Calculated properties

Q: What does HSE06 hybrid DFT give for a Ni-for-B substitution (NiB) in zincblende BN (total spin moment of 2 μB in the -1 charge state and 1 μB in the -2 charge state) (remark: such energies were too low in their lab check)?
A: The vertical emission energy if radiative (electron capture at charge -1) is 0.24 eV, the vertical photoionization energy (electron release from charge -2) is 1.12 eV, the vertical emission energy if radiative (hole capture at charge -2) is 4.66 eV and the vertical photoionization energy (hole release from charge -1) is 5.55 eV.

Q: What does HISS give for Be on C's site next to a vacancy of C in C (space group Fd-3m) (net spin 1 μB at charge +1 and 0 μB at charge 0) (remark: such values missed their lab check)?
A: The vertical emission energy if radiative (electron capture at charge +1) is 5.58 eV and the vertical photoionization energy (hole release from charge +1) is 0.44 eV.

Q: What does DD-r²SCAN give for the Li–F complex (Li$_\text{Zn}$–F$_\text{i}$) in InGaZnO$_{4}$ (space group P2/m, no. 10) (cation-ordered cell, M = 2 μB at charge 0, M = 1 μB at charge -1) (remark: the same atoms are lower as another defect; such values missed their lab check)?
A: The vertical emission energy if radiative (electron capture at charge 0) is 0.99 eV and the vertical photoionization energy (hole release from charge 0) is 3.10 eV.

Task: estimate the r2SCAN meta-GGA result for the Sn–H complex (Sn$_\text{Hf}$–H$_\text{i}$) in baddeleyite-type HfO$_{2}$ (M$_{tot}$ = 1 μ_B at q = 0, M$_{tot}$ = 0 μ_B at q = -1, metastable state at q = 0) (remark: one charge is never the lowest (negative U); it has rearranged away from the named sites; the host also self-traps holes; such energies were too low in their lab check).
Answer: vertical emission energy if radiative (hole capture at charge -1) 0.49 eV and vertical photoionization energy (hole release from charge 0) 3.72 eV

Task: estimate the r2SCAN meta-GGA result for interstitial Zr (Zr$_\text{i}$) in monoclinic ZrO$_{2}$ (space group P2$_{1}$/c, no. 14) (total spin moment of 0 μB in the +4 charge state and 1 μB in the +3 charge state) (remark: the host also self-traps holes; such energies were too low in their lab check).
Answer: vertical emission energy if radiative (hole capture at charge +3) 1.41 eV and vertical photoionization energy (hole release from charge +4) 2.97 eV

Task: estimate the HISS result for the H–O complex (H$_\text{i}$–O$_\text{i}$) in monoclinic Ga$_{2}$O$_{3}$ (M$_{tot}$ = 1 μ_B at q = 0, M$_{tot}$ = 0 μ_B at q = -1, metastable state at q = 0) (remark: one charge is never the lowest (negative U); the host also self-traps holes; such values missed their lab check).
Answer: vertical emission energy if radiative (hole capture at charge -1) 0.49 eV and vertical photoionization energy (hole release from charge 0) 4.89 eV

Q: What does r2SCAN meta-GGA give for Os on Ti's site in rutile TiO2 (space group P42/mnm) (net spin 1 μB at charge -1 and 0 μB at charge -2) (remark: the spin is unsure; depends on the cell's size; the host also self-traps holes; such energies were too low in their lab check)?
A: The vertical emission energy if radiative (hole capture at charge -2) is 1.71 eV.

Task: estimate the HSE06 hybrid DFT result for interstitial C in 3C-SiC (space group F-43m) (net spin 0 μB at charge +2 and 1 μB at charge +1) (remark: such energies were too low in their lab check).
Answer: vertical emission energy if radiative (electron capture at charge +2) 0.59 eV, vertical photoionization energy (electron release from charge +1) 1.72 eV, vertical emission energy if radiative (hole capture at charge +1) 0.51 eV and vertical photoionization energy (hole release from charge +2) 1.64 eV

Q: What does HISS give for a Ti-for-Ge substitution (TiGe) in quartz-type GeO$_{2}$ (total spin moment of 1 μB in the +1 charge state and 0 μB in the 0 charge state) (remark: the same atoms are lower as another defect; such values missed their lab check)?
A: The vertical emission energy if radiative (electron capture at charge +1) is 4.41 eV and the vertical photoionization energy (hole release from charge +1) is 2.50 eV.

Q: What does r2SCAN meta-GGA give for an As-for-Al substitution (AsAl) in AlN (total spin moment of 1 μB in the +1 charge state and 0 μB in the 0 charge state) (remark: one charge is never the lowest (negative U); such energies were too low in their lab check)?
A: The vertical emission energy if radiative (electron capture at charge +1) is 1.18 eV, the vertical photoionization energy (electron release from charge 0) is 3.84 eV, the vertical emission energy if radiative (hole capture at charge 0) is 1.06 eV and the vertical photoionization energy (hole release from charge +1) is 3.73 eV.

Q: What does r2SCAN meta-GGA give for the Al–C complex (Al$_\text{Si}$–C$_\text{i}$) in Si (M$_{tot}$ = 0 μ_B at q = +1, M$_{tot}$ = 1 μ_B at q = 0, metastable state at q = 0) (remark: it has rearranged away from the named sites; the same atoms are lower as another defect; such energies were too low in their lab check)?
A: The vertical emission energy if radiative (electron capture at charge +1) is 0.45 eV, the vertical photoionization energy (electron release from charge 0) is 0.54 eV, the vertical emission energy if radiative (hole capture at charge 0) is 0.24 eV and the vertical photoionization energy (hole release from charge +1) is 0.32 eV.

Q: What does HSE06 hybrid DFT give for a Ti-for-Hf substitution (TiHf) in hafnon (HfSiO$_{4}$) (total spin moment of 0 μB in the 0 charge state and 1 μB in the -1 charge state) (remark: such energies were too low in their lab check)?
A: The vertical emission energy if radiative (electron capture at charge 0) is 2.49 eV, the vertical photoionization energy (electron release from charge -1) is 4.41 eV, the vertical emission energy if radiative (hole capture at charge -1) is 2.84 eV and the vertical photoionization energy (hole release from charge 0) is 4.75 eV.